## SrZnSn2 (P21/m)
r2SCAN results
absorption cross section per unit volume of a small sphere in water from 400 to 700 nm: 13 μm²/μm³
absorption cross section per unit volume of a small sphere in water from 700 to 1350 nm: 6.2 μm²/μm³